{"formula": "polar orthorhombic (Pca21) HfO₂ with V on 3.12% of the cation sites and N on 1.56% of the anion sites", "case": "stress-free, one quasi-random Hf31VO63N cell, uniform polarization reversal with oxygen crossing the cation planes, through Pbcm", "xc": "r2SCAN+rVV10", "average displacement of the anions with respect to the cations [Å]": 0.701, "effective charge per anion over the polarisation reversal path [e]": -2.05}
{"formula": "gaseous SeH⁺", "case": "triplet, cation of: selenium monohydride", "xc": "r2SCAN-D4//ωB97X-D3(BJ)", "remark": "the singlet is spin-contaminated, so the true gap is probably about twice this", "singlet–triplet electronic energy gap (ES − ET) [eV]": 0.41}
{"formula": "a 5-layer stack of WSe2 in AbA BaB AbA BaB AbA stacking", "case": "sites lettered from the bottom, anions in capitals", "xc": "HSE06-D3(BJ) on r2SCAN+rVV10 geometries", "remark": "not checked against measurements", "out-of-plane potential difference (top minus bottom, in vacuum) [mV]": -0.1, "out-of-plane 2D polarisation (positive upwards) [pC/m]": -0.001}
{"formula": "organosilicate glass (SiCOH) with one methyl group to each Si (modelled as Si22C22O33H66)", "case": "one CO2 molecule, at one cell's bottleneck, centred 1.48 Å from the nearest atom of the undisturbed glass, closest contact O to H 2.48 Å", "xc": "rev-vdW-DF2 on r2SCAN+rVV10 geometries", "remark": "not checked against measurements; the glass is a bond-switching model", "permeation energy barrier ΔE_perm (top of the easiest pathway through the glass, with the free gas as zero) [eV]": 0.18, "activation energy for diffusion, from the most stable site to the top of the easiest path through the glass [eV]": 0.49}
{"formula": "CoSn-type InNi", "xc": "r2SCAN", "a-axis lattice constant [Å]": 5.2185, "c [Å]": 4.3316, "lab value": "a = 5.25 Å (CoSn type (B35))"}
{"formula": "β-Si₃N₄(0001) surface with 6.0 OH groups and 6.0 NH groups per nm²", "case": "etch step (*N)2(*NH)SiF + HF(g) → (*N)2SiF2···*NH2 (HF adding across the Si-N back bond (to *NH)), 1.50 nm² cell", "xc": "r2SCAN+rVV10", "remark": "one edge is a state of the slab's back; the surface is metastable, as it has a lower form", "slab valence band maximum (VBM) including surface states, relative to vacuum, before reaction [eV]": -6.56, "slab conduction band minimum (CBM) including surface states, relative to vacuum, before reaction [eV]": -1.94}
{"formula": "adsorbed NH₃ on the silicon-terminated (210) surface of HfSi (indexed with b < c < a)", "xc": "detailed balance with unit sticking on rev-vdW-DF2", "remark": "this method missed its lab check on binding energies", "log10(k_des/s⁻¹) at 200 °C": 2.2, "log10(k_des/s⁻¹) at 300 °C": 4.4, "log10(k_des/s⁻¹) at 400 °C": 6.0}
{"formula": "gas-phase dissociative electron attachment e⁻ + ZnEt(NH2) → Zn(NH2) + C2H5⁻", "xc": "CCSD(T)//ωB97X-D3(BJ)", "remark": "not checked against measurements", "thermochemical threshold at 0 K [eV]": 3.36}
{"formula": "H₂S(ads) on bare α-phase Al₂O₃(0001)", "case": "coverage 0.73 per nm², intact", "xc": "RPA+rSE@PBEsol//r2SCAN+rVV10", "remark": "at best metastable, as a reacted form is lower in r2SCAN+rVV10", "adsorbate binding energy Eb (more negative = stronger binding) [eV]": -0.96}
{"formula": "interstitial O near the interface of SiO2 on Si(001) under 1.5% biaxial compression", "case": "0.1 Å into the Si from interface 1, bonded to 2 Si at charge 0, bonded to 2 Si at charge -2, Fermi level at the VBM of Si, against O2 molecules", "xc": "r2SCAN", "remark": "one site in one model; not checked against measurements", "formation energy (q = 0) [eV]": -4.07, "formation energy (q = -2) [eV]": -0.16}
{"formula": "Br-covered Si(001)-2×1", "case": "neutral C atom on Si's site, 2.36 nm² cell", "xc": "HSE06-D3(BJ)//r2SCAN+rVV10", "remark": "r2SCAN+rVV10 missed its lab check", "energy change on moving the atom from the ninth to the sixth layer [eV]": -0.03}
{"formula": "low-temperature Ni₃Sn₂", "case": "r2SCAN structure, axes b < a < c", "xc": "LAK", "Sharvin conductance per unit area through the (001) plane [×10¹⁵ S/m²]": 0.413, "Sharvin conductance per unit area through the (100) plane [×10¹⁵ S/m²]": 0.644, "Sharvin conductance per unit area through the (010) plane [×10¹⁵ S/m²]": 0.482, "Sharvin conductance per unit area through the (110) plane [×10¹⁵ S/m²]": 0.523, "Sharvin conductance per unit area through the (101) plane [×10¹⁵ S/m²]": 0.560, "Sharvin conductance per unit area through the (011) plane [×10¹⁵ S/m²]": 0.458}
{"formula": "formation of the SiCl₃⁺/I⁻ ion pair in electron collisions with free SiCl₃I molecules", "xc": "PBE0-D3(BJ)//ωB97X-D3(BJ)", "remark": "not checked against measurements", "thermochemical threshold at 0 K [eV]": 8.04}
{"formula": "one adsorbed tungsten atom at a step with a triangular microfacet (B type) on the (111) surface of rhodium", "xc": "PBEsol", "remark": "the adatom is metastable, as it's lower once it enters or rearranges the surface", "d(Rh)_min at the bottom of the step [Å]": 2.41, "atoms-in-molecules (Bader) charge at the step foot [e]": 0.81, "absolute Hirshfeld spin magnetic moment at the base of the step [μ_B]": 0.00}
{"formula": "bare molybdenum(110)", "case": "inhibitor layer of (dimethylamino)trimethylsilane (bound by SiMe3(NMe2) → SiC5H14N* + ½ H2), 1.54 nm² cell", "xc": "optB88-vdW//r2SCAN+rVV10", "remark": "r2SCAN+rVV10 missed its lab check on layers' densities and losses", "saturation coverage θ_sat (filled until no sites remain or further molecules gain over 1.1 eV less than the first) [molecules per nm²]": 2.6}
{"formula": "ScF3(100) at its fivefold site", "case": "top Sc atom (originally bonded to 5 F) carrying 2 I (the surface has 2 F fewer), 1.62 nm² cell", "xc": "r2SCAN+rVV10", "remark": "a state may be metastable", "QTAIM charge of the Sc atom [e]": 2.17, "total Bader charge on the ligands [e]": -1.27, "distance the Sc atom is displaced outwards [Å]": 0.01, "shortest bond distance from the Sc atom to the surface [Å]": 1.98, "number of surface atoms still bonded to the Sc atom": 4}
{"formula": "amorphous SiO₂ with 4.1 OH/nm²", "case": "reaction Mo(CO)6 → Mo(CO)5* + CO at a full inhibitor layer of methanesulfonic acid (bound by MeSO3H + OH* → CH3SO3* + H2O; 3.4 per nm²), 1.45 nm² cell, gas at 10 Pa", "xc": "transition-state theory on ωB97M-V//r2SCAN+rVV10", "remark": "not checked against measurements; one patch of a glass that a learned potential made; the slab has a lower form; with estimated vibrations", "log10 of the surface reaction rate constant relative to the adsorbed state, k in s⁻¹, T = 250 °C": -5.3}
{"formula": "bare NiSi(010), in the setting Pnma, whose b is the shortest axis", "case": "Cl atom (bonded to Hf) of intact adsorbed HfCl4, coverage 0.89 per nm²", "xc": "PBEsol ΔSCF on r2SCAN+rVV10 geometries", "remark": "not checked against measurements; the thin slab distorts; the surface is metastable, as it has a lower form", "chemical shift of the chlorine 2p3/2 binding energy relative to chlorine bonded to hafnium in HfCl₄ vapour, corrected by adding the work function of the adsorbate-free surface [eV]": -2.58}
{"formula": "a-InGaZnO (In:Ga:Zn = 4:2:3)", "case": "O atom (bonded to 1 In and 3 Zn; 3.56 Å from the defect) at interstitial H (charge -1; as a hydroxyl; nearest metals Zn at 2.3 Å, Ga at 2.3 Å, Zn at 2.6 Å, Zn at 2.7 Å and In at 2.7 Å)", "xc": "HSE06 on r2SCAN geometries", "remark": "such values missed their lab check; a learned potential made the glass; metals trap two of the electrons, and in HSE06 such forms are almost never as stable as charge +1", "¹⁷O QCC (C_Q) [MHz]": -1.22}
{"formula": "two-atom system of uncharged Pd and Re in free space", "case": "lowest electronic state found, positive if the Re end is positive", "xc": "scalar-relativistic r2SCAN", "dipole moment at R = 0.4 Å [D]": -1.46, "dipole moment at R = 0.45 Å [D]": 0.78, "dipole moment at R = 0.5 Å [D]": 0.76, "dipole moment at R = 0.6 Å [D]": 0.21, "dipole moment at R = 0.7 Å [D]": -0.51, "dipole moment at R = 0.8 Å [D]": 1.69}
{"formula": "W ad-cluster of 2 atoms on Ir(111)", "case": "lowest form found, unreacted with the surface", "xc": "RPBE", "remark": "the same calculation in r2SCAN+rVV10 missed its lab check", "island binding energy per atom with respect to well-separated adatoms (> 0 if bound) [eV]": -0.16, "dissociation energy for loss of one atom as an isolated adatom [eV]": -0.31, "energy per atom above the bulk-metal reference [eV]": 1.68, "average energy per atom needed to remove all atoms of the cluster from the surface to vacuum as free atoms [eV]": 5.97}
{"formula": "N₂H₄ on unpassivated RuAl(110)", "case": "coverage 1.00 per nm², intact", "xc": "vdW-DF2", "shortest N(adsorbate)-Ru(surface) bond length [Å]": 2.33}
{"formula": "the gas-phase reaction Hf(OMe)4 → Hf(OMe)3 + OMe", "xc": "PBE0-D3(BJ)", "length of the Hf-O bond to the dissociating ligand before dissociation [Å]": 1.916, "summed Wiberg-Mayer bond order to the departing ligand": 0.96, "relaxed force constant of the cleaved bond, before cleavage [N/m]": 406, "Σq_Bader over the atoms of the leaving ligand, reactant state [e]": -0.67, "electronic dissociation energy to unrelaxed fragments [kJ/mol]": 504}
{"formula": "the gas-phase dissociative electron attachment e⁻ + ZnHMe → ZnH + CH3⁻", "xc": "r2SCAN-D4//ωB97X-D3(BJ)", "remark": "not checked against measurements", "thermochemical threshold at 0 K [eV]": 3.04}
{"formula": "AsB", "sg": "F4̄3m", "case": "(111) CTB, a rotation twin, under 3% compressive strain along the plane's normal, counting the work against that constant stress", "xc": "LDA on r2SCAN geometries", "potential energy offset for electrons across the fault, cation-face side minus anion-face side [eV]": -0.041}
{"formula": "orthorhombic (Pca2_1) Hf₀.₅Zr₀.₅O₂(111) ferroelectric capacitor with Ru(0001) electrodes at zero bias", "case": "6 cation planes thick, ordered alloy, hcp Ru strained to fit the film, abrupt single-domain model, polarization counted from cubic fluorite, with 1 O removed for each outermost cation at its top interface, polarized away from the top interface, planes counted from the interface that the polarization points away from", "xc": "r2SCAN+rVV10", "remark": "not checked against measurements", "layer-projected DOS at the Fermi energy, cation layer 1 [per eV per cation]": 0.23, "layer-projected DOS at the Fermi energy, cation layer 2 [per eV per cation]": 0.0093, "layer-projected DOS at the Fermi energy, cation layer 3 [per eV per cation]": 0.00045, "layer-projected DOS at the Fermi energy, cation layer 4 [per eV per cation]": 0.00042, "layer-projected DOS at the Fermi energy, cation layer 5 [per eV per cation]": 0.0073, "layer-projected DOS at the Fermi energy, cation layer 6 [per eV per cation]": 0.15}
{"formula": "a-InGaZnO (In:Ga:Zn = 2:2:1)", "case": "O atom (neighbours Ga at 1.82 Å (which has 4 O), Ga at 1.88 Å (6 O), Ga at 2.07 Å (5 O); 2.54 Å from the defect) at interstitial H (charge -1; as H on metal; nearest metals Ga at 1.8 Å, In at 2.0 Å, In at 2.7 Å, In at 3.0 Å and Ga at 3.0 Å)", "xc": "HSE06 on r2SCAN geometries", "remark": "such values missed their lab check; a learned potential made the glass; usually not the lowest form at this charge", "¹⁷O QCC (C_Q) [MHz]": 5.44, "electric field gradient asymmetry parameter": 0.29}
{"formula": "a-InGaZnO (In:Ga:Zn = 3:2:1)", "case": "O atom (bonded to 3 In and 1 Ga at 1.91 to 2.35 Å), defect-free, quenched sample 2", "xc": "HSE06 on r2SCAN geometries", "remark": "such values missed their lab check; a learned potential made the glass", "¹⁷O QCC (C_Q) [MHz]": 1.78}
{"formula": "monoclinic O₂Zr", "case": "Co_Zr defect, net spin 4 μB at charge -1 and 3 μB at charge -2", "xc": "r2SCAN", "remark": "such values missed their lab check", "photoluminescence linewidth at 0 K for recombination of a conduction-band electron with the defect in charge state -1 [eV]": 0.52}
{"formula": "aqueous-phase deprotonation reaction [NbO(OH)(H₂O)₄]²⁺ → [NbO(OH)₂(H₂O)₃]⁺ + H⁺", "xc": "r2SCAN-D4/SMD//B3LYP-D4 with no outer waters and a literature proton hydration energy", "remark": "the same calculation in ωB97M-V/SMD missed its lab check; the method's mean absolute error on like measurements is 4.0 log units", "pK_a at 25 °C": -9.4}
{"formula": "amorphous Ga-Zn oxide (Ga:Zn = 5:1)", "case": "metal with a share of the trapped electrons at an O vacancy (charge 0)", "xc": "r2SCAN", "remark": "such values missed their lab check; a learned potential made the glass", "⁷¹Ga nuclear quadrupole coupling constant C_Q (mean absolute value, 14 sites with Ga in that position) [MHz]": 22.9, "minimum absolute ⁷¹Ga quadrupolar coupling constant C_Q among 14 sites where that atom is Ga [MHz]": 11.4, "⁷¹Ga nuclear quadrupole coupling constant C_Q (largest absolute value, 14 sites with Ga in that position) [MHz]": 32.6, "standard deviation (1σ) of the magnitude of the ⁷¹Ga quadrupolar coupling constant C_Q over 14 sites where that atom is Ga [MHz]": 6.6, "size of the quadrupole coupling C_Q of ⁷¹Ga (mean over the 11 sites where it's bonded to 3 O) [MHz]": 23.1, "size of the quadrupole coupling C_Q of ⁷¹Ga (mean over the 3 sites where it's bonded to 4 O) [MHz]": 22.2}
{"formula": "organosilicate glass (SiCOH) with CH3/Si = 1/3 (Si₃₀C₁₀O₅₅H₃₀ model)", "case": "reaction Si-CH3 + HCl → Si-Cl + CH4 of one molecule with one Si-CH3 bond, lowest found in a search over such bonds", "xc": "r2SCAN+rVV10", "remark": "barely checked against measurements; the glass is a bond-switching model; probably about 0.2 eV too low, to judge by coupled cluster on molecules", "reaction barrier measured from the free molecule and the empty glass [eV]": 1.49}